| Crystal | Space group | Theory | Result |
|---|---|---|---|
| NaLiCdI<sub>4</sub> | P2/m, monoclinic | r²SCAN | density 4.500 g/cm³; mean distance to the nearest neighbour 3.042 Å; lattice constant a 7.482 Å; lattice constant b 4.342 Å; lattice constant c 7.813 Å; β of the conventional cell 109.1 ° |
| Ba<sub>2</sub>CuIrGe<sub>6</sub> | Amm2, orthorhombic | r²SCAN | density 7.507 g/cm³; mean distance to the nearest neighbour 2.676 Å; lattice constant a 6.460 Å; lattice constant b 6.494 Å; lattice constant c 10.19 Å; mean distance from the Ir site to its 5 nearest neighbours 2.479 Å |
| Cs<sub>2</sub>AlGaF<sub>8</sub> | I4/mmm, tetragonal | r²SCAN | density 4.574 g/cm³; mean distance to the nearest neighbour 2.019 Å; lattice constant a 5.374 Å; lattice constant c 12.93 Å; mean distance from Al to its 6 nearest neighbours 1.823 Å; mean distance from Ga to its 6 nearest neighbours 1.904 Å |
| La<sub>4</sub>RuIrAg<sub>2</sub> | Pm, monoclinic | r²SCAN | density 8.263 g/cm³; mean distance to the nearest neighbour 2.866 Å; lattice constant a 6.246 Å; lattice constant b 4.373 Å; lattice constant c 8.411 Å; β of the conventional cell 111.4 ° |
| Ta<sub>2</sub>NbAsP<sub>2</sub> | Cc, monoclinic | r²SCAN | density 10.02 g/cm³; mean distance to the nearest neighbour 2.545 Å; lattice constant a 11.52 Å; lattice constant b 4.766 Å; lattice constant c 9.173 Å; β of the conventional cell 128.8 ° |
| RbNaI<sub>2</sub>O<sub>6</sub> | Pm, monoclinic | HSE06 | density 3.955 g/cm³; mean distance to the nearest neighbour 1.974 Å; lattice constant a 4.619 Å; lattice constant b 6.265 Å; lattice constant c 6.685 Å; β of the conventional cell 95.92 ° |
| MgCdHgZnS<sub>4</sub> | Pm, monoclinic | HSE06 | density 4.709 g/cm³; mean distance to the nearest neighbour 2.429 Å; lattice constant a 5.724 Å; lattice constant b 4.041 Å; lattice constant c 8.093 Å; β of the conventional cell 90.00 ° |
| AlTe | P63/mmc | r2SCAN+D3(BJ) | density 4.401 g/cm³; mean distance to the nearest neighbour 2.808 Å; lattice constant a 4.864 Å; lattice constant c 5.694 Å; shortest distance from Al to another atom 2.808 Å |